Computed values

[rev-vdW-DF2] adlayer of EtCp on Al-terminated RuAl(100), in-plane cell area 1.61 nm²: work function (5.6 per nm²) = 3.86 eV, mean Bader charge per adsorbate (5.6 per nm²) = -0.77 e
[one-shot HSE06 on r²SCAN+rVV10 orbitals and geometries] free-standing (001) slab of polar orthorhombic (Pca21) HfO2 with 6 cation layers, c as the polar axis, each termination takes up 1 HCl per cell of area 26 Å², terminations named for their as-cleaved polarity (remark: not checked against measurements): energy of the crystal that it was cut from relative to the bulk monoclinic (P21/c) phase = 71.9 meV per cation
[rev-vdW-DF2] reaction N2* → 2 N* on Al-terminated γ-TiAl(110) (remark: this method missed its lab check): activation barrier from the adsorbed reactant = 0.34 eV, energy of the transition state relative to the gas-phase reactant = -0.90 eV
[r²SCAN-D4//ωB97X-D3(BJ)] the gas-phase dissociative ionization e⁻ + GeH(NMe2)2 → Ge(NMe2)2⁺ + H + 2 e⁻ (remark: not checked against measurements): thermochemical threshold energy at 0 K = 8.56 eV
[optB86b-vdW on r²SCAN geometries] cubic AlNi in Pm-3m, Ta in solid solution, chemical potentials bounded by the elemental phases or spontaneous vacancy formation, competing compounds not considered (remark: the same calculation in r2SCAN missed its lab check; this route is in doubt): equilibrium activation energy of diffusion by Ni vacancies, from its most stable site (Ni-rich) = 6.28 eV, equilibrium activation energy of diffusion by Al vacancies, from its most stable site (Ni-rich) = 2.46 eV, equilibrium activation energy of diffusion by Ni vacancies, from its most stable site (Al-rich) = 3.09 eV, equilibrium activation energy of diffusion by Al vacancies, from its most stable site (Al-rich) = 3.52 eV
[r²SCAN+rVV10] wurtzite GaN co-doped with Be (12.5% of cation sites) and Sn (12.5% of cation sites), stress-free, Ga36Be6Sn6N48 SQS supercell, one configuration, monodomain (remark: not checked against measurements): piezoelectric constant e33 = 0.89 C/m², piezoelectric constant e31 = -0.45 C/m², piezoelectric constant e15 = -0.29 C/m², piezoelectric constant e31,f of a clamped film = -0.69 C/m²
[harmonic transition-state theory on r²SCAN+rVV10//rev-vdW-DF2] elementary step cyclo[CH(SiI3)CHCHCHCH]* → c-C5H5* + SiI3* on the silicon-terminated tetragonal MoSi2(112) surface (remark: the same calculation in rev-vdW-DF2 missed its lab check on barriers): log10 of the forward rate constant in s⁻¹ (200 °C) = -1.1, log10 of the forward rate constant in s⁻¹ (300 °C) = 1.6, log10 of the forward rate constant in s⁻¹ (400 °C) = 3.5, log10 of the reaction probability per collision from the gas (300 °C) = -0.1
[DFT (r2SCAN)] amorphous In-Ga-Zn oxide (In:Ga:Zn = 5:1:6), Zn atom (bonded to 4 O; 3.29 Å from the defect) at an O vacancy holding one H (charge +1; as H on metal; the missing O was bonded to 1 In, 1 Ga and 1 Zn; nearest metals Zn at 1.8 Å, Ga at 2.0 Å, In at 2.7 Å, Zn at 3.3 Å and Zn at 3.4 Å) (remark: not checked against measurements; a learned potential made the glass; without the cell's charged background, about 0.2 eV higher per unit of positive charge; with the core hole its sign may differ): initial-state Zn 1s binding-energy shift (relative to its element's mean in the defect-free film) = 0.47 eV, initial-state Zn 1s binding-energy shift (relative to the same atom without the defect) = 0.04 eV
[r²SCAN+rVV10] vacuum-separated ZrO2 (111) slab containing 8 cation layers and constructed from the monoclinic structure (space group P21/c), 4 × (O → 2 F) per face per cell, cell area 49 Å² (remark: not checked against measurements): mean bond length in cation layer 1 (counted from the surface, mean of both faces) = 2.099 Å, mean bond length in cation layer 2 (counted from the surface, mean of both faces) = 2.144 Å, mean bond length in cation layer 3 (counted from the surface, mean of both faces) = 2.143 Å, mean bond length in cation layer 4 (counted from the surface, mean of both faces) = 2.144 Å
[PBEsol on HSE06 geometries] diamond cubic Si, indium on a lattice site next to a native silicon interstitial, charge 0, spin 1/2, about Cs symmetry, nucleus: In with 5 Si at 2.44 to 2.79 Å, part of the defect, 2.52 Å from the atom with the most spin (remark: probably depends on the cell's size): net spin on the atom (in its Voronoi cell) = 0.026 electrons
[DFT (LDA)] monolayer of GeS isostructural with SnS, at +2% biaxial strain, in a form with the polar displacement turned along the zigzag axis, on the polar form's lattice (remark: not checked against measurements): energy relative to the polar form = 100.62 meV per 4-atom cell
[r²SCAN with HSE06 band edges] beta-Si3N4, zinc interstitial defect, each chemical potential set to the energy per atom of the pure element (remark: a lower state may be missing; not checked against measurements): formation energy with Fermi level in mid gap = 4.04 eV, most stable charge with Fermi level in mid gap = 1 e
[r²SCAN with half a core hole] amorphous InGaZnO4, O atom (neighbours Ga at 1.90 Å (which has 4 O), Ga at 1.90 Å (4 O), Zn at 2.09 Å (4 O), Zn at 2.20 Å (5 O); 2.72 Å from the defect) at an O vacancy (charge +2; the missing O was bonded to 1 Ga and 3 Zn; nearest metals Zn at 2.1 Å, Zn at 2.6 Å, Zn at 2.7 Å, Ga at 2.9 Å and In at 3.5 Å), 1 eV broadening, energy scale calibrated to ZnO's measured peak (remark: such values missed their lab check; a learned potential made the glass): onset of the O K-edge absorption (where the cross-section reaches 0.25 Mb) = 531.54 eV, centroid of the O K-edge absorption (over 528 to 548 eV) = 539.23 eV, peak energy of the O K-edge absorption (1st of 3 peaks) = 535.2 eV, peak energy of the O K-edge absorption (2nd of 3 peaks) = 538.3 eV, peak energy of the O K-edge absorption (3rd of 3 peaks) = 543.3 eV
[r²SCAN + T-matrix and Boltzmann transport] zinc-blende GaP in F-43m, gallium-site lanthanum, charge-neutral (remark: this method missed its lab check; rough, as an atom is too loosely held to be harmonic): lattice thermal conductivity at 300 K (1e17 defects/cm³) = 103 W/(m K), lattice thermal conductivity at 300 K (1e18 defects/cm³) = 97.1 W/(m K), lattice thermal conductivity at 300 K (1e19 defects/cm³) = 68.1 W/(m K), lattice thermal conductivity at 300 K (1e20 defects/cm³) = 27.9 W/(m K), lattice thermal conductivity at 300 K (1e21 defects/cm³) = 8.53 W/(m K)
[DFT (r2SCAN)] Al2O3 in R-3c, corundum-type structure, in uniaxial strain normal to (11-20), lateral lattice held (remark: past the first instability in r2SCAN): in-plane normal stress (along [1-100], at the highest stress, positive in tension) = 15.4 GPa, in-plane normal stress (perpendicular to [1-100] in the plane, at the highest stress, positive in tension) = 8.69 GPa, shortest Al-O distance (among the unstrained crystal's neighbours, at the highest stress) = 1.86 Å, longest Al-O distance (among the unstrained crystal's neighbours, at the highest stress) = 2.20 Å
[r²SCAN with semicore states] amorphous mixed oxide of indium, gallium and zinc in the atomic proportions 3:1:2, Ga atom (bonded to 4 O at 1.82 to 1.90 Å), defect-free, melt-quenched sample 3 (remark: such values missed their lab check; a learned potential made the glass): quadrupole coupling C_Q of ⁷¹Ga = -10.4 MHz
[r²SCAN+rVV10] bare W(110) slab, reaction MoO2Cl2 → MoO2Cl* + Cl* at a full inhibitor layer of acetic acid (bound by AcOH → C2H3O2* + ½ H2; 7.4 per nm²), less one molecule per cell,, A = 1.48 nm² per cell (remark: an unconfirmed saddle; the inhibitors move aside, over an unknown barrier): Bader charge of the reacting W atom at the transition state = 0.31 e, Bader charge of the reacting Mo atom at the transition state = 2.06 e, Bader charge of the reacting Cl atom at the transition state = -0.59 e
[r²SCAN ΔSCF on r²SCAN+rVV10 geometries] Ru(0001) (clean surface), C atom (in C2H4; bonded to 2 H and C, and to 2 Ru of the surface; one of 2 alike) of the adsorbed product of the step Et* → CH2=CH2* + H* (earlier: Et is adsorbed alone), adsorbed at a surface density of 0.99 × 10¹⁴ per cm² (remark: not checked against measurements; the product may have lower forms): core-level C 1s binding-energy shift (relative to C bonded to 3 H and C in gaseous C2H6, after adding the adsorbate-free surface's work function) = -1.37 eV, initial-state part of the C 1s shift (relative to C bonded to 3 H and C in gaseous C2H6, after adding the adsorbate-free surface's work function) = 2.59 eV, final-state (screening) part of the C 1s shift (relative to C bonded to 3 H and C in gaseous C2H6, after adding the adsorbate-free surface's work function) = -3.96 eV
[r²SCAN ΔSCF on r²SCAN+rVV10 geometries] Rh(111) (clean surface), N atom (bonded to 2 C and Zr) of intact adsorbed Zr(NMe2)4, adsorbed at a surface density of 1.01 × 10¹⁴ per cm² (remark: not checked against measurements): initial-state part of the N 1s shift (relative to N bonded to 2 C and Zr in gaseous Zr(NMe2)4, after adding the adsorbate-free surface's work function) = 1.70 eV
[optB88-vdW//rev-vdW-DF2] reaction Ti(N(CH3)2)2Cl2* + SiI3* → Ti(N(CH3)2)2Cl* + SiClI3* on Si-terminated C54-TiSi2(111) (remark: this method puts whole depositions too far uphill): reaction energy (each species adsorbed separately) = 1.45 eV
[HSE06 (partly with r²SCAN force constants) + T-matrix and Boltzmann transport] 4H-SiC, silicon-site platinum, 4H phase, 1×10²⁰ cm⁻³ defects on Si h sites, charge state +2, at 300 K, within the RTA, without free-carrier scattering (remark: the same calculation in r2SCAN missed its lab check on dopants that give free carriers; the defect's scattering is probably a little low; from a small supercell, whose images affect the defect strongly): phonon frequency (below which 50% of the heat is carried) = 6.1 THz, phonon mean free path (below which 50% of the heat is carried) = 98 nm
[ωB97M-V//PBE0-D3(BJ)] gas-phase reaction Ge(Me-amd)2 + H2O → Ge(OH)(Me-amd) + HMe-amd, Me-amd: N,N'-dimethylacetamidinato (remark: not checked against measurements): reaction enthalpy at 298 K = -17.3 kJ/mol, Gibbs energy of reaction at 298 K and 1 bar = -26 kJ/mol, Gibbs energy of reaction at 500 K and 1 bar = -35 kJ/mol, Gibbs energy of reaction at 700 K and 1 bar = -45 kJ/mol
[r²SCAN-D4/SMD//B3LYP-D4] HF-induced splitting of Ge(OH)F2-OGe(OH)3 (GeO2 model cluster) at its Ge–O bond with H3O⁺ as co-reactant under aqueous conditions, 3 additional explicit water molecules, 1 M preassociated etchant, associative pathway (remark: this method missed its lab check; in ωB97M-V/SMD it lies below a neighboring minimum, so is no barrier from that side): Gibbs energy of the first transition state relative to the separated reactants (Ge-F forms and H transfer, 25 °C) = 19.2 kJ/mol, Gibbs energy of the third transition state relative to the separated reactants (H transfer, 25 °C) = -29.3 kJ/mol
[DD-RSH-CAM] cubic AlSb in F-43m, aluminum-site tin (remark: spin-orbit coupling matters here, and is left out; a lower state may be missing; a charge may not be stable; this method missed its lab check): transition level above valence band (+1/0) = 1.49 eV, transition level below conduction band (+1/0) = 0.30 eV, transition level above valence band (0/-1) = 1.56 eV, transition level below conduction band (0/-1) = 0.23 eV
[HSE06 ΔSCF] SiO2 on Si(001) under 1.5% biaxial tension, O atom (bonded to 2 Si at 1.59 to 1.65 Å with an angle of 165°; 1.6 Å from the defect's centre; 0.3 Å into the amorphous SiO2 from the interface) at a Si dangling bond (backed by two Si and one O) (charge +1; 1.0 Å into the Si from the interface) in a stack (remark: atoms' shifts narrowly missed their lab check; one small model of the interface): core-level O 1s binding-energy shift (relative to the same atom without the defect) = 0.93 eV
[DFT (r2SCAN)] substitutional nitrogen impurity (N_O) in amorphous In-Ga-Zn-O of composition In:Ga:Zn = 5:1:3, first shell of the O site before the defect is introduced: Zn at 2.10 Å, In at 2.10, 2.12 and 2.33 Å (remark: a learned potential made the glass; not checked against measurements, and a related check on crystals missed; a single hole may be bound too weakly; one site in one model): transition level below conduction band (+1/0) = 0.94 eV, transition level below conduction band (0/-1) = 0.63 eV, transition level above valence band (+1/0) = 0.25 eV, transition level above valence band (0/-1) = 0.56 eV
[DFT (r2SCAN)] antipolar orthorhombic (Pbca) Hf0.5Zr0.5O2 doped with 6.25 cat.% Ti, Hf15Zr15Ti2O64 SQS supercell, one configuration, matched to the polar phase's (001) plane at -2% biaxial strain, own lowest-energy orientation (remark: not checked against measurements): shortest edge of the pseudocubic cell = 4.930 Å, middle edge of the pseudocubic cell = 5.160 Å, longest edge of the pseudocubic cell = 5.234 Å
[transition-state theory on optB88-vdW//r²SCAN+rVV10] methylated amorphous SiO2 with 2.8 Si-CH3/nm² and 1.4 OH/nm² (model of SiOCH), tetrakis(dimethylamido)hafnium adsorbed on a full inhibitor layer of butylphosphonic acid (bound by BuPO3H2 + OH* → PC4H10O3* + H2O; 0.7 per nm²), A = 1.45 nm² per cell (remark: not checked against measurements; one patch of a glass that a learned potential made; the slab may have a lower form; with estimated vibrations): Arrhenius activation energy of molecular desorption (250 °C) = 0.95 eV, log10 of the rate constant of molecular desorption in s⁻¹ (150 °C) = 7.8, log10 of the rate constant of molecular desorption in s⁻¹ (250 °C) = 10.0, log10 of the rate constant of molecular desorption in s⁻¹ (350 °C) = 11.4
[a collision-limit estimate on CCSD(T)//PBE0-D3(BJ)] gas-phase reaction Ta(SiMe3)F4 → TaF4 + SiMe3 (remark: not checked against measurements): log10 of an upper bound on the high-pressure rate constant in s⁻¹ (200 °C) = -8.4, log10 of an upper bound on the high-pressure rate constant in s⁻¹ (300 °C) = -3.7, log10 of an upper bound on the high-pressure rate constant in s⁻¹ (400 °C) = -0.3
[rev-vdW-DF2] SiH3SiH2* dissociation into SiH3* + SiH2* on the silicon-terminated (210) surface of TiSi (b < c < a setting): Si-Si distance in the transition state (breaking bond) = 3.34 Å, magnitude of the transition state's imaginary frequency (rigid slab) = 129 cm-1, net Bader charge on the adsorbate in the transition state = -0.53 e, zero-point correction to the forward barrier = -0.03 eV
[DFT (LDA)] wurtzite Al0.75Sc0.25N with B on 8.33% of the cation sites, (0001) film at -2% biaxial strain, one quasi-random Al32Sc12B4N48 cell, single domain (remark: not checked against measurements): elastic constant C11 = 312 GPa, elastic constant C12 = 157 GPa, elastic constant C13 = 128 GPa, elastic constant C33 = 275 GPa, elastic constant C44 = 83 GPa
[DFT (r2SCAN)] amorphous mixed oxide of indium, gallium and zinc in the atomic proportions 1:1:2, O atom (bonded to 1 In, 1 Ga and 1 Zn; 2.61 Å from the defect) at interstitial H (charge -1; as a hydroxyl; nearest metals Ga at 2.4 Å, In at 2.6 Å, Zn at 2.9 Å, Ga at 3.1 Å and Ga at 3.3 Å) (remark: such values missed their lab check; a learned potential made the glass; metals trap two of the electrons, and in HSE06 such forms are almost never as stable as charge +1; includes a lasting rearrangement of the glass; the sign means little, as η is near 1): quadrupole coupling C_Q of ¹⁷O = 4.60 MHz, field-gradient asymmetry η = 0.93